Calculated properties

GdNa₂O₄Y in I-4m2 by r2SCAN meta-GGA => largest sphere-integrated spin magnetic moment 6.86 μB